First-principles data

LC-ωPBE predicts that a regular Si-O bond near the interface of HfO2/nitrided SiO2 on Si(001) (1.4 Å into the amorphous SiO2 from interface 2, the first interface of SiO2 with HfO2, total charge 0, reaction: among the atoms of Si-O + a free H atom, a step that breaks Hf-O and Hf-O and forms Hf-O, Hf-O, Hf-O and O-H) (remark: one path at one site in one model; a more direct path may be much lower; the path may cross electronic states; may include a change elsewhere in the stack; not checked against measurements) has an Ea,fwd of 1.30 eV.

r2SCAN gives a Si dangling bond (three C back-bonds) near the nitrided SiO₂/4H-SiC(0001) and (000-1) interfaces (0.7 Å into the 4H-SiC from interface 1, the Si face, (0001), of 4H-SiC against nitrided SiO2, total charge 0, reaction: Si-H + HCl → Si-Cl + H2) (remark: one path at one site in one model; not checked against measurements) an Ea,fwd of 1.09 eV.

r2SCAN+rVV10 gives a Si dangling bond (backed by three Si, a centre of the Pb family) near the interface of SiO₂ on Si(001) (0.9 Å into the Si from interface 1, total charge 0, reaction: Si-H + H′2 → Si-H′ + HH′) (remark: one path at one site in one model; the same calculation in HSE06 missed its lab check) an Ea,fwd of 2.64 eV, an energy of the transition state relative to the final state of 2.49 eV and a reaction energy (negative = exothermic) of 0.15 eV.

HSE06 gives As_2O≡Ga• near Al₂O₃ on cation-terminated In₀.₅Ga₀.₅As(001) (0.5 Å into the In0.5Ga0.5As from interface 1, the upper cation-terminated (001) face of In0.5Ga0.5As against Al2O3, total charge 0, reaction: Ga-H + H′2 → Ga-H′ + HH′) (remark: one path at one site in one model; not checked against measurements) an Ea,fwd of 1.30 eV, an energy of the transition state relative to the final state of 1.24 eV and a reaction energy (negative = exothermic) of 0.06 eV.